Calculated properties

clean Cu(111), tetrakis(ethylmethylamido)hafnium adsorbed on a full inhibitor layer of ethanol (bound by EtOH → C2H5O* + ½ H2; 4.7 per nm²), 1.48 nm² supercell, gas pressure 10 Pa
functional: transition-state theory on optB88-vdW//r2SCAN+rVV10
remark: not checked against measurements; with estimated vibrations
log10(θ) at adsorption-desorption equilibrium for the intact molecule, 250 °C, reactions ignored: -8.2

SiOCH model surface of methylated a-SiO₂ (2.8 Si-CH₃/nm², 1.4 OH/nm²), tricarbonyl(trimethylenemethane)ruthenium adsorbed on a full inhibitor layer of (dimethylamino)dimethyl(octyl)silane (bound by SiMe2(nOct)(NMe2) + H* → SiC10H23* + C2H7N; 0.7 per nm²), 1.45 nm² supercell, gas pressure 10 Pa
functional: transition-state theory on HSE06-D3(BJ)//r2SCAN+rVV10
remark: not checked against measurements; one patch of a glass that a learned potential made; the slab may have a lower form; with estimated vibrations
log10(θ) at adsorption-desorption equilibrium for the intact molecule, 250 °C, reactions ignored: -8.9

amorphous Al2O3 with 7.2 OH per nm², MoCl5 adsorbed on a full inhibitor layer of pyrrole (bound by pyrrole + OH* → C4H4N* + H2O; 2.7 per nm²), less one molecule per cell,, 1.11 nm² cell, gas at 10 Pa
functional: transition-state theory on optB88-vdW//r2SCAN+rVV10
remark: not checked against measurements; one patch of a glass that a learned potential made; the slab has a lower form; with estimated vibrations
log10(θ) at adsorption-desorption equilibrium for the intact molecule, 400 °C, reactions ignored: -0.5

bare W(110), bis(ethylcyclopentadienyl)ruthenium adsorbed on a full inhibitor layer of bis(dimethylamino)dimethylsilane (bound by SiMe2(NMe2)2 → SiC4H12N* + C2H6N*; 1.3 per nm²), less one molecule per cell,, 1.48 nm² cell, gas at 10 Pa
functional: transition-state theory on r2SCAN+rVV10
remark: not checked against measurements; with estimated vibrations
log10(θ) at adsorption-desorption equilibrium for the intact molecule, 250 °C, reactions ignored: 0.0

clean Ru(0001), MoO2Cl2 adsorbed on a full inhibitor layer of 3-hexyne (bound by hexyne → C6H9* + ½ H2; 3.2 per nm²), less one molecule per cell,, 1.57 nm² supercell, gas pressure 10 Pa
functional: transition-state theory on rev-vdW-DF2//r2SCAN+rVV10
remark: not checked against measurements; with estimated vibrations
log10(θ) at adsorption-desorption equilibrium for the intact molecule, 400 °C, reactions ignored: -9.8

amorphous Si₃N₄ film surface with NH₂ and NH site densities of 4.3 and 4.3 nm⁻², respectively, tetrakis(dimethylamido)titanium adsorbed, 1.16 nm² supercell, gas pressure 10 Pa
functional: transition-state theory on r2SCAN+rVV10
remark: not checked against measurements; one patch of a glass that a learned potential made; the slab has a lower form
log10(θ) at adsorption-desorption equilibrium for the intact molecule, 250 °C, reactions ignored: -6.3

a-HfO₂ slab with 6.7 surface OH per nm², SiH4 adsorbed, 1.19 nm² supercell, gas pressure 10 Pa
functional: transition-state theory on HSE06-D3(BJ)//r2SCAN+rVV10
remark: not checked against measurements; one patch of a glass that a learned potential made
log10(θ) at adsorption-desorption equilibrium for the intact molecule, 250 °C, reactions ignored: -5.9

clean Mo(110), MoCl5 adsorbed on a full inhibitor layer of diethyl sulfide (bound by Et2S → C2H5S* + C2H5*; 2.6 per nm²), 1.54 nm² supercell, gas pressure 10 Pa
functional: transition-state theory on rev-vdW-DF2//r2SCAN+rVV10
remark: not checked against measurements; the inhibitors move aside, over an unknown barrier; with estimated vibrations
log10(θ) at adsorption-desorption equilibrium for the intact molecule, 400 °C, reactions ignored: 0.0